Crystal; Functional; Remark; Minimum adsorbate–surface I–Nb distance [Å]; Shortest adsorbate-surface Si-Si bond length [Å]; Minimum adsorbate–surface Si–Nb distance [Å]; Maximum I–Si bond distance in the adsorbate [Å]
SiI₂ on Si-terminated NbSi₂(101̄2); rev-vdW-DF2; "the surface itself rearranges; some starts fell apart, so it may be short-lived"; 2.92; 2.45; 2.75; 2.84